Relaxed structures from a DFT study of these cases:
- a 2-atom Nb cluster on bare TiN(111), ending in Ti
- a single Nb adatom on bare TiN(111), ending in Ti
- a 3-atom Nb cluster on bare TiN(111), ending in Ti
- a 4-atom Nb cluster on bare TiN(111), ending in Ti
- a 5-atom Nb cluster on bare TiN(111), ending in Ti
- a 6-atom Nb cluster on bare TiN(111), ending in Ti

They can include metastable forms and reference structures, such as a clean host or a free molecule. Learned potentials proposed many of the starting structures, and made any amorphous part.

A slab (N36Nb3O12Ti48, net moment 2.1 μB), relaxed in RPBE with the first 48 atoms held:
99
Lattice="10.3475 0 0 -5.1737 8.9612 0 0 0 26.7" pbc="T T F"
O 1.725 0 2
O 6.898 0 2
O -0.862 1.494 2
O 4.311 1.494 2
O 1.725 2.987 2
O 6.898 2.987 2
O -0.862 4.481 2
O 4.311 4.481 2
O -3.449 5.974 2
O 1.725 5.974 2
O -0.862 7.468 2
O 4.311 7.468 2
Ti 3.449 0 2.95
Ti 8.623 0 2.95
Ti 0.862 1.494 2.95
Ti 6.036 1.494 2.95
Ti -1.725 2.987 2.95
Ti 3.449 2.987 2.95
Ti 0.862 4.481 2.95
Ti 6.036 4.481 2.95
Ti -1.725 5.974 2.95
Ti 3.449 5.974 2.95
Ti -4.312 7.468 2.95
Ti 0.862 7.468 2.95
N 0 0 4.17
N 5.174 0 4.17
N 2.587 1.494 4.17
N 7.761 1.494 4.17
N 0 2.987 4.17
N 5.174 2.987 4.17
N -2.587 4.481 4.17
N 2.587 4.481 4.17
N 0 5.974 4.17
N 5.174 5.974 4.17
N -2.587 7.468 4.17
N 2.587 7.468 4.17
Ti 1.725 0 5.389
Ti 6.898 0 5.389
Ti -0.862 1.494 5.389
Ti 4.311 1.494 5.389
Ti 1.725 2.987 5.389
Ti 6.898 2.987 5.389
Ti -0.862 4.481 5.389
Ti 4.311 4.481 5.389
Ti -3.449 5.974 5.389
Ti 1.725 5.974 5.389
Ti -0.862 7.468 5.389
Ti 4.311 7.468 5.389
N 0.862 4.481 6.63
N 8.635 0.011 6.666
N 0.869 1.479 6.66
N 6.036 1.494 6.662
N 3.451 2.974 6.653
N 8.611 2.993 6.653
N 6.02 4.486 6.666
N -1.74 5.976 6.66
N 3.459 5.987 6.66
N -4.311 7.468 6.675
N 0.873 7.476 6.653
N -1.721 8.945 6.666
Ti 5.187 0.001 7.921
Ti 2.592 1.455 7.925
Ti 7.753 1.504 7.921
Ti -0.002 2.968 7.865
Ti 5.168 2.976 7.922
Ti 2.604 4.488 7.865
Ti 7.725 4.496 7.924
Ti -0.015 5.986 7.863
Ti 2.618 7.491 7.925
Ti 0.018 0.002 7.953
Ti 5.163 5.989 7.954
Ti -2.594 7.452 7.954
N 1.726 2.973 9.082
N -0.875 4.487 9.081
N 1.736 5.982 9.081
N 6.92 0.023 9.172
N -0.849 1.485 9.169
N 4.32 1.464 9.173
N 6.868 2.995 9.172
N 4.312 4.497 9.169
N 6.896 5.974 9.223
N -0.877 7.46 9.169
N 4.312 7.47 9.223
N -3.448 8.96 9.223
Ti 0.862 4.481 10.211
Ti 8.624 0.019 10.326
Ti 6.037 1.494 10.308
Ti -1.685 3.012 10.25
Ti 3.408 3.009 10.252
Ti 6.018 4.473 10.327
Ti 0.864 7.421 10.251
Ti -4.312 7.467 10.329
Ti -1.709 8.951 10.327
Ti 0.858 1.607 10.392
Ti -1.623 5.921 10.392
Ti 3.351 5.913 10.393
Nb -0.337 3.526 12.492
Nb 2.29 3.924 12.491
Nb 0.631 6.004 12.493

A slab (N36Nb4O12Ti48), relaxed in PBEsol with the first 48 atoms held:
100
Lattice="10.3475 0 0 -5.1737 8.9612 0 0 0 26.7" pbc="T T F"
O 1.725 0 2
O 6.898 0 2
O -0.862 1.494 2
O 4.311 1.494 2
O 1.725 2.987 2
O 6.898 2.987 2
O -0.862 4.481 2
O 4.311 4.481 2
O -3.449 5.974 2
O 1.725 5.974 2
O -0.862 7.468 2
O 4.311 7.468 2
Ti 3.449 0 2.95
Ti 8.623 0 2.95
Ti 0.862 1.494 2.95
Ti 6.036 1.494 2.95
Ti -1.725 2.987 2.95
Ti 3.449 2.987 2.95
Ti 0.862 4.481 2.95
Ti 6.036 4.481 2.95
Ti -1.725 5.974 2.95
Ti 3.449 5.974 2.95
Ti -4.312 7.468 2.95
Ti 0.862 7.468 2.95
N 0 0 4.17
N 5.174 0 4.17
N 2.587 1.494 4.17
N 7.761 1.494 4.17
N 0 2.987 4.17
N 5.174 2.987 4.17
N -2.587 4.481 4.17
N 2.587 4.481 4.17
N 0 5.974 4.17
N 5.174 5.974 4.17
N -2.587 7.468 4.17
N 2.587 7.468 4.17
Ti 1.725 0 5.389
Ti 6.898 0 5.389
Ti -0.862 1.494 5.389
Ti 4.311 1.494 5.389
Ti 1.725 2.987 5.389
Ti 6.898 2.987 5.389
Ti -0.862 4.481 5.389
Ti 4.311 4.481 5.389
Ti -3.449 5.974 5.389
Ti 1.725 5.974 5.389
Ti -0.862 7.468 5.389
Ti 4.311 7.468 5.389
N 3.45 0.014 6.62
N 0.858 1.493 6.618
N 6.039 1.484 6.603
N -1.715 2.981 6.603
N 3.434 2.994 6.614
N 0.852 4.49 6.62
N 6.038 4.481 6.591
N -1.721 5.992 6.614
N 3.44 5.971 6.612
N -4.3 7.474 6.613
N 0.868 7.472 6.618
N 3.462 8.943 6.612
Ti 7.778 1.468 7.822
Ti 0.002 2.982 7.844
Ti 5.158 2.972 7.79
Ti -2.568 4.486 7.793
Ti 5.171 5.981 7.804
Ti 0.004 8.956 7.845
Ti 2.567 1.515 7.859
Ti 2.557 4.483 7.852
Ti -0.008 6.001 7.858
Ti 2.59 7.45 7.858
Ti -2.574 7.495 7.851
Ti -5.158 8.951 7.86
N 4.287 1.505 9.045
N 6.916 2.962 8.967
N -0.857 4.511 9.048
N 4.316 4.488 9.012
N 6.895 5.977 9.017
N 1.73 0.016 9.111
N 9.491 1.476 9.072
N 1.706 2.998 9.111
N 1.709 5.981 9.107
N -0.86 7.492 9.109
N 4.32 7.46 9.067
N 1.742 8.95 9.071
Ti 6.036 1.541 10.136
Ti 8.591 3.016 10.138
Ti 6.071 4.426 10.113
Ti 3.454 0.04 10.168
Ti 8.621 0.014 10.183
Ti 0.843 1.504 10.172
Ti 3.518 3.035 10.182
Ti 0.836 4.501 10.17
Ti -1.786 5.946 10.178
Ti 3.525 5.953 10.181
Ti 6.024 7.396 10.188
Ti 0.872 7.49 10.172
Nb 5.316 5.648 12.301
Nb 7.442 2.069 12.35
Nb 5.191 3.045 12.46
Nb 7.653 4.511 12.464

A slab (N36Nb4O12Ti48), relaxed in PBEsol with the first 48 atoms held:
100
Lattice="10.3475 0 0 -5.1737 8.9612 0 0 0 26.7" pbc="T T F"
O 1.725 0 2
O 6.898 0 2
O -0.862 1.494 2
O 4.311 1.494 2
O 1.725 2.987 2
O 6.898 2.987 2
O -0.862 4.481 2
O 4.311 4.481 2
O -3.449 5.974 2
O 1.725 5.974 2
O -0.862 7.468 2
O 4.311 7.468 2
Ti 3.449 0 2.95
Ti 8.623 0 2.95
Ti 0.862 1.494 2.95
Ti 6.036 1.494 2.95
Ti -1.725 2.987 2.95
Ti 3.449 2.987 2.95
Ti 0.862 4.481 2.95
Ti 6.036 4.481 2.95
Ti -1.725 5.974 2.95
Ti 3.449 5.974 2.95
Ti -4.312 7.468 2.95
Ti 0.862 7.468 2.95
N 0 0 4.17
N 5.174 0 4.17
N 2.587 1.494 4.17
N 7.761 1.494 4.17
N 0 2.987 4.17
N 5.174 2.987 4.17
N -2.587 4.481 4.17
N 2.587 4.481 4.17
N 0 5.974 4.17
N 5.174 5.974 4.17
N -2.587 7.468 4.17
N 2.587 7.468 4.17
Ti 1.725 0 5.389
Ti 6.898 0 5.389
Ti -0.862 1.494 5.389
Ti 4.311 1.494 5.389
Ti 1.725 2.987 5.389
Ti 6.898 2.987 5.389
Ti -0.862 4.481 5.389
Ti 4.311 4.481 5.389
Ti -3.449 5.974 5.389
Ti 1.725 5.974 5.389
Ti -0.862 7.468 5.389
Ti 4.311 7.468 5.389
N 3.451 0 6.592
N 8.614 0.01 6.621
N 0.852 1.491 6.615
N 6.043 1.51 6.614
N -1.72 2.993 6.62
N 3.46 2.991 6.611
N 0.872 4.461 6.612
N 6.039 4.495 6.619
N -1.722 5.965 6.605
N 3.446 5.973 6.615
N 0.871 7.46 6.602
N 6.022 7.477 6.613
Ti 5.195 0.006 7.788
Ti 2.578 1.495 7.807
Ti 5.193 3.011 7.848
Ti 0.016 5.946 7.822
Ti -2.598 7.455 7.797
Ti 2.593 7.46 7.838
Ti 10.317 0.009 7.852
Ti 7.754 1.521 7.865
Ti 0 2.966 7.866
Ti -2.583 4.481 7.852
Ti 2.599 4.471 7.852
Ti 5.157 5.994 7.851
N 1.729 0.008 9.031
N 6.903 0.03 9.043
N 4.314 1.497 8.993
N -0.847 7.444 8.968
N 9.476 1.5 9.121
N 1.722 2.974 9.073
N 6.9 3.009 9.117
N -0.849 4.471 9.077
N 4.32 4.501 9.099
N 1.73 5.953 9.068
N 6.874 5.983 9.054
N 4.29 7.479 9.103
Ti 0.835 7.492 10.121
Ti -1.671 8.924 10.115
Ti 8.592 0.015 10.174
Ti 0.947 1.468 10.215
Ti 5.958 1.458 10.201
Ti 3.443 2.922 10.152
Ti -1.715 3.009 10.179
Ti 0.855 4.497 10.185
Ti 6.034 4.513 10.167
Ti -1.724 6.03 10.152
Ti 3.43 5.983 10.166
Ti -4.26 7.502 10.153
Nb 3.064 1.372 12.294
Nb -0.36 6.553 12.349
Nb -2.535 7.806 12.473
Nb 0.092 8.918 12.458

A slab (N36Nb4O12Ti48), relaxed in PBEsol with the first 48 atoms held:
100
Lattice="10.3475 0 0 -5.1737 8.9612 0 0 0 26.7" pbc="T T F"
O 1.725 0 2
O 6.898 0 2
O -0.862 1.494 2
O 4.311 1.494 2
O 1.725 2.987 2
O 6.898 2.987 2
O -0.862 4.481 2
O 4.311 4.481 2
O -3.449 5.974 2
O 1.725 5.974 2
O -0.862 7.468 2
O 4.311 7.468 2
Ti 3.449 0 2.95
Ti 8.623 0 2.95
Ti 0.862 1.494 2.95
Ti 6.036 1.494 2.95
Ti -1.725 2.987 2.95
Ti 3.449 2.987 2.95
Ti 0.862 4.481 2.95
Ti 6.036 4.481 2.95
Ti -1.725 5.974 2.95
Ti 3.449 5.974 2.95
Ti -4.312 7.468 2.95
Ti 0.862 7.468 2.95
N 0 0 4.17
N 5.174 0 4.17
N 2.587 1.494 4.17
N 7.761 1.494 4.17
N 0 2.987 4.17
N 5.174 2.987 4.17
N -2.587 4.481 4.17
N 2.587 4.481 4.17
N 0 5.974 4.17
N 5.174 5.974 4.17
N -2.587 7.468 4.17
N 2.587 7.468 4.17
Ti 1.725 0 5.389
Ti 6.898 0 5.389
Ti -0.862 1.494 5.389
Ti 4.311 1.494 5.389
Ti 1.725 2.987 5.389
Ti 6.898 2.987 5.389
Ti -0.862 4.481 5.389
Ti 4.311 4.481 5.389
Ti -3.449 5.974 5.389
Ti 1.725 5.974 5.389
Ti -0.862 7.468 5.389
Ti 4.311 7.468 5.389
N 3.449 0.013 6.613
N 8.612 0.006 6.602
N 0.875 1.505 6.612
N 6.037 1.489 6.618
N -1.713 2.982 6.62
N 3.461 2.992 6.62
N 0.862 4.486 6.617
N 6.048 4.468 6.612
N -1.725 5.963 6.611
N 3.438 5.969 6.601
N -4.312 7.468 6.59
N 0.839 7.469 6.61
Ti -0.004 0.021 7.792
Ti 7.756 1.492 7.846
Ti 2.579 4.481 7.842
Ti 5.169 5.953 7.788
Ti -2.577 7.47 7.805
Ti 2.556 7.469 7.818
Ti 5.156 0.01 7.86
Ti 2.605 1.518 7.852
Ti 0.027 2.994 7.856
Ti 5.201 2.98 7.859
Ti -2.572 4.456 7.851
Ti -0.017 5.966 7.856
N -0.841 1.511 9.044
N 4.333 4.463 9.039
N -3.448 5.978 9.005
N 4.28 7.468 8.963
N -3.447 8.956 9.017
N 4.321 1.504 9.107
N 1.742 3 9.104
N 6.915 2.975 9.108
N -0.852 4.469 9.1
N 1.704 5.983 9.068
N -0.876 7.471 9.065
N 1.706 8.954 9.071
Ti 3.486 5.991 10.124
Ti 5.969 7.461 10.107
Ti 3.489 8.942 10.133
Ti 0.866 1.429 10.166
Ti 6.046 1.479 10.172
Ti -1.695 2.972 10.164
Ti 3.479 3.009 10.165
Ti 0.873 4.495 10.169
Ti 6.039 4.556 10.179
Ti -1.785 6.022 10.175
Ti 0.865 7.469 10.172
Ti -1.787 8.91 10.194
Nb -2.933 7.372 12.297
Nb 3.258 7.471 12.344
Nb 5.191 5.995 12.454
Nb -5.057 8.853 12.463

A slab (N36Nb4O12Ti48), relaxed in PBEsol with the first 48 atoms held:
100
Lattice="10.3475 0 0 -5.1737 8.9612 0 0 0 26.7" pbc="T T F"
O 1.725 0 2
O 6.898 0 2
O -0.862 1.494 2
O 4.311 1.494 2
O 1.725 2.987 2
O 6.898 2.987 2
O -0.862 4.481 2
O 4.311 4.481 2
O -3.449 5.974 2
O 1.725 5.974 2
O -0.862 7.468 2
O 4.311 7.468 2
Ti 3.449 0 2.95
Ti 8.623 0 2.95
Ti 0.862 1.494 2.95
Ti 6.036 1.494 2.95
Ti -1.725 2.987 2.95
Ti 3.449 2.987 2.95
Ti 0.862 4.481 2.95
Ti 6.036 4.481 2.95
Ti -1.725 5.974 2.95
Ti 3.449 5.974 2.95
Ti -4.312 7.468 2.95
Ti 0.862 7.468 2.95
N 0 0 4.17
N 5.174 0 4.17
N 2.587 1.494 4.17
N 7.761 1.494 4.17
N 0 2.987 4.17
N 5.174 2.987 4.17
N -2.587 4.481 4.17
N 2.587 4.481 4.17
N 0 5.974 4.17
N 5.174 5.974 4.17
N -2.587 7.468 4.17
N 2.587 7.468 4.17
Ti 1.725 0 5.389
Ti 6.898 0 5.389
Ti -0.862 1.494 5.389
Ti 4.311 1.494 5.389
Ti 1.725 2.987 5.389
Ti 6.898 2.987 5.389
Ti -0.862 4.481 5.389
Ti 4.311 4.481 5.389
Ti -3.449 5.974 5.389
Ti 1.725 5.974 5.389
Ti -0.862 7.468 5.389
Ti 4.311 7.468 5.389
N 3.45 0.012 6.603
N 8.619 0.004 6.616
N 0.863 1.481 6.619
N 6.045 1.515 6.61
N -1.715 2.983 6.609
N 3.453 2.984 6.618
N 0.869 4.465 6.612
N 6.024 4.487 6.614
N -1.724 5.976 6.59
N 3.44 5.966 6.62
N 0.871 7.476 6.6
N 6.021 7.461 6.612
Ti 5.187 0.029 7.819
Ti 2.592 1.495 7.848
Ti 0.016 2.964 7.848
Ti 7.751 4.477 7.805
Ti 0.021 5.968 7.786
Ti -2.6 7.48 7.795
Ti 2.593 7.476 7.838
Ti 7.774 1.503 7.852
Ti 5.172 3.008 7.862
Ti 2.58 4.454 7.862
Ti 5.144 5.968 7.852
Ti 5.156 8.942 7.851
N -0.864 4.482 8.994
N 1.729 5.947 9.037
N -3.446 5.97 9.025
N -0.848 7.494 8.964
N -3.474 8.953 9.048
N 6.901 0.023 9.066
N 4.324 1.505 9.074
N 9.491 1.478 9.092
N 1.727 2.968 9.108
N 6.898 3.003 9.067
N 4.3 4.478 9.111
N 4.291 7.459 9.1
Ti -1.677 6.022 10.108
Ti 0.832 7.445 10.117
Ti -1.729 8.915 10.141
Ti 0.856 1.465 10.16
Ti 6.031 1.49 10.175
Ti 3.455 2.972 10.174
Ti -1.733 3.06 10.155
Ti 0.789 4.518 10.187
Ti 6.115 4.511 10.208
Ti 3.415 5.961 10.167
Ti -4.263 7.438 10.156
Ti 3.432 8.959 10.165
Nb -2.2 4.648 12.294
Nb -0.357 8.378 12.344
Nb 0.055 5.993 12.449
Nb -2.536 7.196 12.468

A slab (N36Nb4O12Ti48), relaxed in PBEsol with the first 48 atoms held:
100
Lattice="10.3475 0 0 -5.1737 8.9612 0 0 0 26.7" pbc="T T F"
O 1.725 0 2
O 6.898 0 2
O -0.862 1.494 2
O 4.311 1.494 2
O 1.725 2.987 2
O 6.898 2.987 2
O -0.862 4.481 2
O 4.311 4.481 2
O -3.449 5.974 2
O 1.725 5.974 2
O -0.862 7.468 2
O 4.311 7.468 2
Ti 3.449 0 2.95
Ti 8.623 0 2.95
Ti 0.862 1.494 2.95
Ti 6.036 1.494 2.95
Ti -1.725 2.987 2.95
Ti 3.449 2.987 2.95
Ti 0.862 4.481 2.95
Ti 6.036 4.481 2.95
Ti -1.725 5.974 2.95
Ti 3.449 5.974 2.95
Ti -4.312 7.468 2.95
Ti 0.862 7.468 2.95
N 0 0 4.17
N 5.174 0 4.17
N 2.587 1.494 4.17
N 7.761 1.494 4.17
N 0 2.987 4.17
N 5.174 2.987 4.17
N -2.587 4.481 4.17
N 2.587 4.481 4.17
N 0 5.974 4.17
N 5.174 5.974 4.17
N -2.587 7.468 4.17
N 2.587 7.468 4.17
Ti 1.725 0 5.389
Ti 6.898 0 5.389
Ti -0.862 1.494 5.389
Ti 4.311 1.494 5.389
Ti 1.725 2.987 5.389
Ti 6.898 2.987 5.389
Ti -0.862 4.481 5.389
Ti 4.311 4.481 5.389
Ti -3.449 5.974 5.389
Ti 1.725 5.974 5.389
Ti -0.862 7.468 5.389
Ti 4.311 7.468 5.389
N 3.444 0.006 6.616
N 8.621 0.005 6.598
N 0.871 1.509 6.612
N 6.034 1.487 6.616
N -1.717 2.986 6.616
N 3.457 2.989 6.616
N 0.86 4.488 6.616
N 6.045 4.466 6.612
N -1.729 5.969 6.616
N 3.447 5.971 6.598
N -4.307 7.468 6.598
N 0.845 7.468 6.612
Ti 0.006 0.01 7.804
Ti 7.761 1.493 7.838
Ti 2.587 4.482 7.838
Ti 5.18 5.965 7.804
Ti -2.588 7.468 7.838
Ti 2.576 7.468 7.803
Ti 5.151 0.001 7.857
Ti 2.599 1.514 7.857
Ti 0.012 3.008 7.857
Ti 5.186 2.967 7.857
Ti -2.575 4.461 7.857
Ti -0.023 5.974 7.857
N 1.73 0.01 9.033
N 6.888 0 9.033
N -0.856 1.503 9.033
N 4.317 4.472 9.032
N -3.444 5.965 9.032
N 1.714 5.975 9.032
N 4.312 7.468 8.985
N 4.312 1.494 9.115
N 1.736 3.006 9.099
N 6.909 2.969 9.099
N -0.862 4.481 9.115
N -0.884 7.468 9.1
Ti 0.834 1.445 10.139
Ti 6.007 4.532 10.138
Ti 3.466 6.003 10.138
Ti 0.921 7.469 10.138
Ti 6.005 7.468 10.139
Ti 3.466 8.934 10.139
Ti 6.059 1.463 10.175
Ti 3.466 3.023 10.175
Ti 8.639 2.953 10.175
Ti 0.885 4.513 10.175
Ti -1.763 5.979 10.175
Ti -1.762 8.958 10.174
Nb 5.17 5.98 12.288
Nb 2.596 7.467 12.29
Nb 5.169 8.951 12.289
Nb 4.31 7.465 13.903

A slab (N36Nb4O12Ti48, net moment 3.8 μB), relaxed in r2SCAN+rVV10 with the first 48 atoms held:
100
Lattice="10.3475 0 0 -5.1737 8.9612 0 0 0 26.7" pbc="T T F"
O 1.725 0 2
O 6.898 0 2
O -0.862 1.494 2
O 4.311 1.494 2
O 1.725 2.987 2
O 6.898 2.987 2
O -0.862 4.481 2
O 4.311 4.481 2
O -3.449 5.974 2
O 1.725 5.974 2
O -0.862 7.468 2
O 4.311 7.468 2
Ti 3.449 0 2.95
Ti 8.623 0 2.95
Ti 0.862 1.494 2.95
Ti 6.036 1.494 2.95
Ti -1.725 2.987 2.95
Ti 3.449 2.987 2.95
Ti 0.862 4.481 2.95
Ti 6.036 4.481 2.95
Ti -1.725 5.974 2.95
Ti 3.449 5.974 2.95
Ti -4.312 7.468 2.95
Ti 0.862 7.468 2.95
N 0 0 4.17
N 5.174 0 4.17
N 2.587 1.494 4.17
N 7.761 1.494 4.17
N 0 2.987 4.17
N 5.174 2.987 4.17
N -2.587 4.481 4.17
N 2.587 4.481 4.17
N 0 5.974 4.17
N 5.174 5.974 4.17
N -2.587 7.468 4.17
N 2.587 7.468 4.17
Ti 1.725 0 5.389
Ti 6.898 0 5.389
Ti -0.862 1.494 5.389
Ti 4.311 1.494 5.389
Ti 1.725 2.987 5.389
Ti 6.898 2.987 5.389
Ti -0.862 4.481 5.389
Ti 4.311 4.481 5.389
Ti -3.449 5.974 5.389
Ti 1.725 5.974 5.389
Ti -0.862 7.468 5.389
Ti 4.311 7.468 5.389
N 3.45 0.011 6.626
N 8.613 0.005 6.616
N 0.873 1.503 6.627
N 6.037 1.49 6.634
N -1.715 2.98 6.634
N 3.459 2.993 6.634
N 0.862 4.484 6.632
N 6.046 4.47 6.627
N -1.724 5.964 6.625
N 3.439 5.97 6.616
N 0.842 7.469 6.625
N 6.034 7.468 6.604
Ti -0.004 0.018 7.816
Ti 5.17 5.954 7.812
Ti -2.58 7.47 7.823
Ti 2.56 7.469 7.844
Ti 5.161 0.008 7.885
Ti 2.605 1.516 7.871
Ti 7.756 1.491 7.876
Ti 0.017 2.993 7.882
Ti 5.191 2.981 7.885
Ti -2.571 4.457 7.871
Ti 2.578 4.481 7.872
Ti -0.012 5.968 7.881
N -3.447 5.98 9.033
N 4.284 7.468 8.999
N -3.446 8.954 9.044
N -0.844 1.51 9.071
N 4.319 1.504 9.12
N 1.74 2.997 9.111
N 6.913 2.978 9.114
N -0.854 4.469 9.114
N 4.33 4.463 9.066
N 1.707 5.981 9.088
N -0.874 7.471 9.086
N 1.709 8.956 9.092
Ti 0.868 1.431 10.215
Ti 6.046 1.485 10.236
Ti -1.702 2.972 10.233
Ti 3.471 3.007 10.234
Ti 0.872 4.491 10.233
Ti 6.042 4.552 10.229
Ti -1.78 6.017 10.223
Ti 3.485 5.989 10.185
Ti 0.868 7.468 10.232
Ti 5.972 7.461 10.172
Ti -1.781 8.917 10.239
Ti 3.488 8.944 10.198
Nb -2.899 7.372 12.364
Nb 3.26 7.469 12.43
Nb 5.192 5.973 12.522
Nb -5.051 8.877 12.529

A slab (N36Nb4O12Ti48, net moment 1.7 μB), relaxed in RPBE with the first 48 atoms held:
100
Lattice="10.3475 0 0 -5.1737 8.9612 0 0 0 26.7" pbc="T T F"
O 1.725 0 2
O 6.898 0 2
O -0.862 1.494 2
O 4.311 1.494 2
O 1.725 2.987 2
O 6.898 2.987 2
O -0.862 4.481 2
O 4.311 4.481 2
O -3.449 5.974 2
O 1.725 5.974 2
O -0.862 7.468 2
O 4.311 7.468 2
Ti 3.449 0 2.95
Ti 8.623 0 2.95
Ti 0.862 1.494 2.95
Ti 6.036 1.494 2.95
Ti -1.725 2.987 2.95
Ti 3.449 2.987 2.95
Ti 0.862 4.481 2.95
Ti 6.036 4.481 2.95
Ti -1.725 5.974 2.95
Ti 3.449 5.974 2.95
Ti -4.312 7.468 2.95
Ti 0.862 7.468 2.95
N 0 0 4.17
N 5.174 0 4.17
N 2.587 1.494 4.17
N 7.761 1.494 4.17
N 0 2.987 4.17
N 5.174 2.987 4.17
N -2.587 4.481 4.17
N 2.587 4.481 4.17
N 0 5.974 4.17
N 5.174 5.974 4.17
N -2.587 7.468 4.17
N 2.587 7.468 4.17
Ti 1.725 0 5.389
Ti 6.898 0 5.389
Ti -0.862 1.494 5.389
Ti 4.311 1.494 5.389
Ti 1.725 2.987 5.389
Ti 6.898 2.987 5.389
Ti -0.862 4.481 5.389
Ti 4.311 4.481 5.389
Ti -3.449 5.974 5.389
Ti 1.725 5.974 5.389
Ti -0.862 7.468 5.389
Ti 4.311 7.468 5.389
N 8.615 0.005 6.65
N 3.441 5.97 6.65
N -4.312 7.468 6.64
N 3.449 0.01 6.66
N 0.873 1.503 6.661
N 6.037 1.49 6.665
N -1.714 2.983 6.667
N 3.46 2.991 6.667
N 0.863 4.484 6.664
N 6.046 4.471 6.661
N -1.725 5.965 6.659
N 0.843 7.468 6.657
Ti -0.003 0.018 7.874
Ti 5.161 0.008 7.935
Ti 2.604 1.516 7.929
Ti 7.755 1.492 7.923
Ti 0.021 2.994 7.937
Ti 5.195 2.98 7.937
Ti -2.571 4.458 7.928
Ti 2.581 4.481 7.922
Ti -0.013 5.966 7.933
Ti 5.171 5.955 7.873
Ti -2.58 7.468 7.889
Ti 2.561 7.468 7.901
N -0.843 1.512 9.147
N 4.331 4.463 9.145
N -3.447 5.979 9.12
N 4.282 7.468 9.079
N -3.446 8.956 9.124
N 4.322 1.504 9.2
N 1.741 2.999 9.199
N 6.914 2.976 9.2
N -0.852 4.469 9.197
N 1.707 5.98 9.168
N -0.874 7.469 9.164
N 1.707 8.956 9.168
Ti 0.869 1.431 10.321
Ti 6.048 1.48 10.32
Ti -1.696 2.971 10.318
Ti 3.477 3.005 10.318
Ti 0.875 4.494 10.32
Ti 6.043 4.546 10.324
Ti -1.775 6.015 10.326
Ti 3.483 5.986 10.281
Ti 0.862 7.468 10.322
Ti 5.97 7.466 10.273
Ti -1.775 8.92 10.331
Ti 3.483 8.949 10.285
Nb -2.929 7.439 12.502
Nb 3.187 7.469 12.551
Nb 5.195 5.997 12.665
Nb -5.13 8.911 12.667

A slab (N36Nb4O12Ti48, net moment 3.8 μB), relaxed in r2SCAN+rVV10 with the first 48 atoms held:
100
Lattice="10.3475 0 0 -5.1737 8.9612 0 0 0 26.7" pbc="T T F"
O 1.725 0 2
O 6.898 0 2
O -0.862 1.494 2
O 4.311 1.494 2
O 1.725 2.987 2
O 6.898 2.987 2
O -0.862 4.481 2
O 4.311 4.481 2
O -3.449 5.974 2
O 1.725 5.974 2
O -0.862 7.468 2
O 4.311 7.468 2
Ti 3.449 0 2.95
Ti 8.623 0 2.95
Ti 0.862 1.494 2.95
Ti 6.036 1.494 2.95
Ti -1.725 2.987 2.95
Ti 3.449 2.987 2.95
Ti 0.862 4.481 2.95
Ti 6.036 4.481 2.95
Ti -1.725 5.974 2.95
Ti 3.449 5.974 2.95
Ti -4.312 7.468 2.95
Ti 0.862 7.468 2.95
N 0 0 4.17
N 5.174 0 4.17
N 2.587 1.494 4.17
N 7.761 1.494 4.17
N 0 2.987 4.17
N 5.174 2.987 4.17
N -2.587 4.481 4.17
N 2.587 4.481 4.17
N 0 5.974 4.17
N 5.174 5.974 4.17
N -2.587 7.468 4.17
N 2.587 7.468 4.17
Ti 1.725 0 5.389
Ti 6.898 0 5.389
Ti -0.862 1.494 5.389
Ti 4.311 1.494 5.389
Ti 1.725 2.987 5.389
Ti 6.898 2.987 5.389
Ti -0.862 4.481 5.389
Ti 4.311 4.481 5.389
Ti -3.449 5.974 5.389
Ti 1.725 5.974 5.389
Ti -0.862 7.468 5.389
Ti 4.311 7.468 5.389
N 3.446 0.005 6.63
N 8.621 0.004 6.613
N 0.869 1.505 6.625
N 6.033 1.488 6.63
N -1.718 2.987 6.63
N 3.455 2.987 6.63
N 0.859 4.486 6.63
N 6.043 4.469 6.625
N -1.728 5.969 6.63
N 3.447 5.971 6.613
N -4.307 7.468 6.613
N 0.849 7.468 6.625
Ti 0.005 0.008 7.831
Ti 5.178 5.966 7.831
Ti 2.578 7.468 7.831
Ti 2.594 1.51 7.883
Ti 7.761 1.493 7.865
Ti 0.01 3.002 7.883
Ti 5.184 2.973 7.883
Ti 2.587 4.482 7.865
Ti 7.768 4.465 7.883
Ti -0.018 5.976 7.883
Ti -2.588 7.468 7.865
Ti -0.018 8.96 7.883
N 4.311 7.468 9.019
N 1.733 0.009 9.059
N 6.886 0.003 9.059
N -0.859 1.506 9.059
N 4.311 1.494 9.126
N 1.731 2.999 9.108
N 6.905 2.975 9.107
N -0.862 4.481 9.126
N 4.315 4.469 9.059
N -3.441 5.965 9.059
N 1.712 5.972 9.059
N -0.876 7.468 9.108
Ti 0.834 1.445 10.193
Ti 6.058 1.475 10.238
Ti 3.454 3.016 10.238
Ti 8.628 2.959 10.237
Ti 0.885 4.499 10.238
Ti 6.008 4.529 10.193
Ti -1.752 5.985 10.238
Ti 3.464 6 10.197
Ti 0.919 7.468 10.193
Ti 6.007 7.468 10.197
Ti 3.463 8.936 10.197
Ti -1.752 8.951 10.237
Nb 0.004 0.007 12.369
Nb 5.178 5.967 12.372
Nb 2.578 7.467 12.371
Nb 4.312 7.467 13.981
